ordered Sc₂Sn₀.₅Si₀.₅C in No. 187 was studied in DFT (r2SCAN), where its R at λ = 450 nm equals 45 %, its R at λ = 550 nm equals 55 %, its R at λ = 633 nm equals 55 % and its R at λ = 650 nm equals 55 %.

Within DFT (r2SCAN), ordered Ga₀.₆Al₀.₄ in No. 2 is found to have a R at λ = 450 nm of 93 %, a R at λ = 550 nm of 93 %, a R at λ = 633 nm of 92 % and a R at λ = 650 nm of 92 %.

Within DFT (r2SCAN), Cu₅Pd₄Rh in No. 123 is found to have a R at λ = 450 nm of 58 %, a R at λ = 550 nm of 61 %, a R at λ = 633 nm of 63 % and a R at λ = 650 nm of 63 %.

ordered Zr₀.₈Ti₀.₂Rh in No. 123 was studied in DFT (r2SCAN), where its R at λ = 450 nm equals 44 %, its R at λ = 550 nm equals 46 %, its R at λ = 633 nm equals 51 % and its R at λ = 650 nm equals 52 %.